| crystal | symmetry | method | remark | energy of mixing from TiCo and AlCo in the Pm-3m structure [meV/atom] |
|---|---|---|---|---|
| TiAlCo2 | P4/mmm | RPA@PBEsol | doubtful: it includes the strain energy of another functional's geometry | -30.79 |